DFT results

With transition-state theory with Eckart tunneling on PBE0-D3(BJ)//ωB97X-D3(BJ) (ωB97X-V for some structures), we obtain for the gas-phase oxidative addition Ru(PhEt) + CH3OH → RuH(CH3O)(PhEt) (PhEt: ethylbenzene) (remark: the same calculation in ωB97M-V missed its lab check on rates; needs a change of spin, so may be far slower; may be far slower at low pressure) a log10 k (k in cm³ molecule⁻¹ s⁻¹, 100 °C, singlet path, high-pressure limit) of -15.5, a log10 k (k in cm³ molecule⁻¹ s⁻¹, 200 °C, singlet path, high-pressure limit) of -15.5, a log10 k (k in cm³ molecule⁻¹ s⁻¹, 300 °C, singlet path, high-pressure limit) of -15.5 and a log10 k (k in cm³ molecule⁻¹ s⁻¹, 400 °C, singlet path, high-pressure limit) of -15.5.
Calculations on a Hf atom (in C6H20HfLaN3O2; bonded to O and 3 N) of the adsorbed product of the step La-O-H* + Hf(NMe2)4 → La-O-Hf(NMe2)3* + HNMe2 (earlier: LaCp3 binds at O-H and loses Cp as CpH, then H2O replaces the grafted group's Cp with OH, releasing CpH (twice)) on OH-terminated α-cristobalite SiO2(101) bearing 4.9 single Si–OH groups per square nanometer (adsorbed at a surface density of 0.61 × 10¹⁴ per cm²) with r2SCAN on r2SCAN+rVV10 geometries (remark: the product may have lower forms) yield a Hf Bader charge (ground state) of 2.33 e.
Calculations on the reaction SiH2* → SiH* + H* (decomposition of an adsorbed fragment; the group's H moves to a surface Si atom that is bonded to its site) bridging neighbouring atoms of two dimers in one row (Si and Si) on otherwise clean Si(001)-2×1 with one Ge atom in the nearest like top site not bonded to the site (slab model with a 2.36 nm² lateral cell) with r2SCAN+rVV10 (remark: this method missed its lab check on barriers; the reference surface relaxed to a lower form) yield a barrier height of 1.01 eV and a ΔE‡_rev of 0.88 eV.
Calculations on the gas-phase oxidative addition RhCp(CO) + H2O → RhHCp(OH)(CO) with ωB97X-D3(BJ) yield a q_Hirshfeld(Rh) in the first reactant of 0.22 e, a R_O–H (reacting bond in reactant 2) of 0.96 Å, a MBO of the reacting O–H bond in reactant 2 of 1.00 and a Hirshfeld charge on O in the second reactant of -0.33 e.
With PBEsol ΔSCF on r2SCAN+rVV10 geometries, we obtain for an F atom (bonded to Hf) of intact adsorbed HfF4 on hydroxylated α-Al2O3(0001), with 15.3 bridging OH per nm² (coverage 0.73 per nm²) (remark: its lab check passed, but had no case like this) a binding energy Eb of the fluorine 1s level with respect to the vacuum level of the surface without adsorbates (calibrated to one measured line) of 687.58 eV.
With PBEsol (partly with r2SCAN force constants) + T-matrix and Boltzmann transport, we obtain for substitutional Fe on the Al site in wurtzite AlN (P63mc, No. 186) (charge q = 0, 2S = 5, n_def = 1×10²⁰ cm⁻³, direction-averaged) (remark: the same calculation in r2SCAN missed its lab check; leaves out scattering by the defect's spin or reorientation) a relative decrease in lattice thermal conductivity κL at 300 K of 43 % and a 300 K thermal resistivity rise due to defects of 2.4 m K/kW.
With r2SCAN+rVV10, we obtain for a t-HfO2 (101) slab in vacuum (P42/nmc, 5 cation layers) (3.6 × 3.6 × 5.2 Å cell setting, bare surfaces, lateral lattice parameters relaxed, areas from the unrelaxed slab) (remark: not checked against measurements; the film left that phase as it relaxed, and what it became depends on the search) a mean bond length in cation plane 1 from each surface, averaged over both sides of 2.128 Å, a mean bond length in cation plane 2 from each surface, averaged over both sides of 2.116 Å and a mean bond length in cation plane 3 from each surface, averaged over both sides of 2.116 Å.
Calculations on a dangling bond of C3≡Si• type near the Al2O3/4H-SiC(0001) interface (0.9 Å into the 4H-SiC from interface 1, the Si face, (0001), of 4H-SiC against Al2O3, total charge +1, reaction: among the atoms of Si-H + H in a bond of the channel, a step that breaks C-H, Si-H and Al-O and forms O-H) with DFT-HSE06 (remark: one path at one site in one model; a more direct path may be much lower; an end point may not be fully relaxed; more than one step, with one saddle converged; not checked against measurements) yield an Ea (forward) of 0.10 eV.
With rev-vdW-DF2//r2SCAN+rVV10, we obtain for the reaction [CH3O3S]* + Ru(tmm)(CO)3 → [CH3O3S]Ru(tmm)(CO)2* + CO (Ru(tmm)(CO)3 = tricarbonyl(trimethylenemethane)ruthenium) at a full inhibitor layer of methanesulfonic acid (bound by MeSO3H → CH3SO3* + ½ H2; 5.7 per nm²), less one molecule per cell, on bare Ru(0001) (1.57 nm² cell) (remark: not checked against measurements) an ETS relative to the separated reactants of 0.95 eV, a ΔE‡ (from the adsorbed state) of 1.50 eV, a ΔE, separated reactants → adsorbed products of 0.41 eV and a reaction energy from the separated reactants to the separated products of 0.77 eV.
Calculations on the reaction 1/2 Br2(g) → Br(surface) on initially bare Cu(111), after adsorbing 4.6 Br per nm² (0.66 nm² cell) with RPBE//r2SCAN+rVV10 (remark: r2SCAN+rVV10 missed its lab check) yield an average reaction energy from zero to this coverage of -1.35 eV and a mean reaction energy between 1.5 nm⁻² and this coverage of -1.36 eV.
Calculations on the etch reaction LaF3(s) + 2 iPrOH(g) → LaF(OiPr)2(g) + 2 HF(g) of bulk LaF3 (P-3c1) with RPBE//r2SCAN+rVV10 (remark: only r2SCAN+rVV10 has a lab check's verdict) yield a net reaction energy per atom removed of 3.78 eV.
Calculations on cleavage of fluorine from surface-bound Al(CH3)2F, with Al(CH3)2 and F both staying adsorbed, on Al3Ta(110) terminated by aluminum with r2SCAN+rVV10//rev-vdW-DF2 (remark: this method puts whole depositions too far uphill) yield a reaction energy at infinite separation of the adsorbed species of 0.80 eV.
Calculations on a tin–oxygen divacancy in rutile SnO2 (P42/mnm, No. 136) (lowest formation energy configuration for each q) with DD-r2SCAN (remark: not checked against measurements) yield a relaxation volume for q = -1, EF at the VBM of 5.9 Å³ and a relaxation volume at charge -1, Fermi level at the bottom of the conduction band of -2.7 Å³.
Calculations on the (6 5 -1)-oriented surface of NiAl (Pm-3m, No. 221) (unreconstructed (110) vicinal) with LDA on rescaled PBEsol geometries (remark: not checked against measurements) yield a surface energy per unit area of 2.0 J m⁻².
With RPBE//PBE0-D3(BJ), we obtain for the gas-phase reaction Al(iPr-amd)Cl2 → Al(CH3)Cl2 + CH3CH(CH3)NC(CH3)NCHCH3 (iPr-amd: N,N'-diisopropylacetamidinate) (remark: the same calculation in ωB97M-V missed its lab check on main-group barriers; a bond opens before this saddle, over an unknown barrier) an activation enthalpy at 298 K (one step) of 248.3 kJ/mol.
With harmonic transition-state theory on RPBE//rev-vdW-DF2, we obtain for the reaction HCl* → Cl* + H* on Si-terminated Mo3Si(110) (remark: the saddle is mainly another motion than the bond's breaking) a log10 of the reverse rate constant in s⁻¹ at 300 °C, per site at unit coverages of 8.0 and a log10 of the reactive uptake coefficient per gas-surface collision at T = 300 °C of -2.5.
Calculations on the reaction Ni(Me-amd)2* → Ni(CH3NC(CH2)NCH3)(Me-amd)* + H* on Si-terminated NiSi2(111) (Me-amd: N,N'-dimethylacetamidinate) with r2SCAN+rVV10//rev-vdW-DF2 (remark: this method puts whole depositions too far uphill) yield a reaction energy at infinite separation of the adsorbed species of 0.02 eV.
Calculations on hexagonal wurtzite GaN with 2.08% anion-site As doping (fully relaxed Ga48N47As supercell) with DFT (LDA) (remark: the same calculation in r2SCAN+rVV10 missed its lab check) yield a basal-plane high-frequency permittivity ε∞,11, 3 ∥ c of 5.83 and an ε∞,∥ of 6.03.
Calculations on a Ga atom (bonded to 3 N at 1.87 to 1.88 Å; 2.4 Å from the defect's centre; 5.7 Å into the GaN from the interface at the Ga face (0001) of GaN) (the lower in binding energy of 2 such) at an N vacancy (charge +3; 5.9 Å into the GaN from the interface at the N face (000-1) of GaN) in a stack of SiO2 on polar GaN surfaces with r2SCAN ΔSCF on HSE06 geometries (remark: atoms' shifts narrowly missed their lab check; one small model of the interface; not converged with the cell's size) yield a Ga 2p core-level shift relative to the same atom in the defect-free structure of 1.66 eV.
Calculations on oxygen at an interstitial site near the junction of orthorhombic-phase HfO2(100) and amorphous SiO2 (1.3 Å into the amorphous SiO2 from interface 1, bonded to 1 O + 1 Si at charge 0, bonded to 1 Hf + 1 Si at charge -2) with DFT-HSE06 (remark: one site in one model; shallow levels aren't counted) yield a stable charge state with the Fermi level at the VBM of orthorhombic HfO2 of 0.00 e and an equilibrium defect charge state for EF at the orthorhombic HfO2 CBM of -2 e.
With r2SCAN+rVV10//rev-vdW-DF2, we obtain for the reaction cyclo[CH(CH3)CH2CH2CH2CH2CH2]* → cyclo[C(CH3)CH2CH2CH2CH2CH2]* + H* on Mo(110) (remark: not checked against measurements) a reaction energy at infinite separation of the adsorbed species of -0.17 eV.
With HSE06 + transition-state theory with r2SCAN prefactors, we obtain for O-vacancy defect in a-InGaZnO4 cooled at 3 K ps⁻¹ (simulation cell of 168 atoms, sample ID 5) (remark: a learned potential made the glass; not checked against measurements) an Ea of defect diffusion in charge state +2, 100–400 °C of 1.67 eV and an Arrhenius pre-exponential of the diffusivity as log10(D0 in cm²/s), q = +2, T = 100–400 °C of -0.9.
Calculations on wurtzite ZnO with Mg on 33.3% of the cation sites ((0001) film at 0% biaxial strain, one quasi-random Zn32Mg16O48 cell, single domain) with r2SCAN+rVV10 yield a clamped-ion piezoelectric stress constant e33 of -0.49 C/m², an ionic contribution to the piezoelectric coefficient e33 of 1.93 C/m² and a C33 (clamped-ion) of 294 GPa.
Calculations on gaseous Al(CH3CH(CH2)CH3)3 (10 Pa diluted in 100 Pa N2) with unimolecular rate theory on CCSD(T)//PBE0-D3(BJ) (remark: the same calculation in ωB97M-V missed its lab check on main-group rates) yield a log10 of the total unimolecular decomposition rate constant in s⁻¹ at 100 °C, one-step channels of -2.3, a log10 of the total unimolecular decomposition rate constant in s⁻¹ at 200 °C, one-step channels of 1.1, a log10 of the total unimolecular decomposition rate constant in s⁻¹ at 300 °C, one-step channels of 3.3, a log10 of the total unimolecular decomposition rate constant in s⁻¹ at 400 °C, one-step channels of 4.9 and a thermal decomposition temperature, defined by k = 0.01 s⁻¹ for total one-step unimolecular decomposition of 110 °C.
With ωB97X-D3(BJ), we obtain for gaseous InMe2(NiPr2)⁻ (doublet, anion of: (diisopropylamido)dimethylindium) an In–C distance (center to ligand) of 2.224 Å, a distance between In and N of 2.146 Å, an angle between two In–C bonds of 111 degrees, a smallest ∠(C–In–N) of 102 degrees and a maximum C-In-N angle of 108 degrees.
Calculations on the band of the umbrella of SiH3 bonded to C (mixed with the antisymmetric deformation of SiH3 bonded to C; one mode per cell) at the reacting site after the step SiH4(g) → SiH3* + H* (at the two atoms of one dimer (bare Si and bare C)) on bare silicon (001) surface with a 2×1 reconstruction (computational cell 2.4 nm² in area) with r2SCAN+rVV10 (remark: the structure has an imaginary mode, so may not be a minimum; the product may have lower forms) yield a proportion of the band due to the named motion of 69 %.
With rev-vdW-DF2, we obtain for the transition state for diffusion of H into the Pd(111) surface (1.7 H atoms/nm², between its most stable site up to 2.15 Å deep and that 2.15 to 4.3 Å deep) a vibrational wavenumber of H in the frozen host (lower of two modes normal to the path) of 1384 1/cm and a frequency ν of the stiffer of the two H vibrations perpendicular to the diffusion path, host held fixed of 1396 1/cm.
Calculations on an O atom (bonded to 2 In and 1 Ga; 3.32 Å from the defect) at interstitial H (charge -1; as a hydroxyl; nearest metals Ga at 2.4 Å, Ga at 2.5 Å, Ga at 2.5 Å, Ga at 2.8 Å and In at 2.9 Å) in amorphous In-Ga oxide (In:Ga = 1:1) with DFT-r2SCAN (remark: not checked against measurements; a learned potential made the glass; it may ionize in a larger cell; metals trap two of the electrons, and in HSE06 such forms are almost never as stable as charge +1; includes a lasting rearrangement of the glass; without the cell's charged background, about 0.2 eV higher per unit of positive charge; with the core hole its sign may differ) yield an initial-state chemical shift of the O 1s binding energy from its mean in the defect-free film of -0.41 eV and an initial-state oxygen 1s core-electron binding energy minus that of the same atom without the defect of 0.14 eV.
With DFT-r2SCAN, we obtain for a Zn atom (bonded to 3 O; to 4 O without the defect; 2.26 Å from the defect) at an O vacancy (charge +2; the missing O was bonded to 4 Zn; nearest metals Zn at 2.3 Å, Zn at 2.7 Å, Zn at 2.8 Å, Zn at 3.4 Å and Zn at 3.7 Å) in Ga-Zn-O in the amorphous phase (Ga:Zn at. ratio 1:5) (remark: not checked against measurements; a learned potential made the glass; without the cell's charged background, about 0.2 eV higher per unit of positive charge; with the core hole its sign may differ) an initial-state chemical shift of the Zn 1s binding energy from its mean in the defect-free film of 1.23 eV and an initial-state zinc 1s core-electron binding energy minus that of the same atom without the defect of 1.21 eV.
Calculations on MoO2Cl2 adsorbed on a full inhibitor layer of benzenethiol (bound by PhSH → C6H5S* + ½ H2; 2.8 per nm²), less one molecule per cell, on bare TiN(100) (1.78 nm² cell) with r2SCAN+rVV10 (remark: its electronic state is in doubt) yield a minimum Mo(molecule)–N(surface) distance of 2.12 Å, a minimum O(molecule)–Ti(surface) distance of 1.83 Å, a z(Mo, precursor) − z(top heavy atom, undisturbed layer) of -1.3 Å and an adsorbate net charge from Bader analysis of -1.38 e.
Calculations on substitutional O on the P sublattice at an anti-phase boundary on (110) in InP (F-43m, No. 216) (after a lateral shift from the ideal structure, charge state +1) with HSE06 on r2SCAN geometries (remark: not checked against measurements; the reference site may not be converged) yield a ΔE_seg (site adjacent to the fault plane, nearest position, negative = segregation favored) of 0.059 eV and a ΔE_seg (most favorable site near the fault, negative = segregation favored) of -0.290 eV.
With rev-vdW-DF2, we obtain for the reaction Rh(acac)(CO)2* → Rh(CH3C(O)CHC(CH2)O)(CO)2* + H* on Rh(111) precovered with 10.2 O per nm² (1.57 nm² cell, acac: acetylacetonate) a C-H bond length in the transition state (breaking bond) of 1.60 Å, a magnitude of the TS imaginary frequency with the slab atoms held fixed of 859 1/cm, a net Bader charge of the adsorbate at the transition state of 0.30 e and a change in forward activation energy on including zero-point energy of -0.16 eV.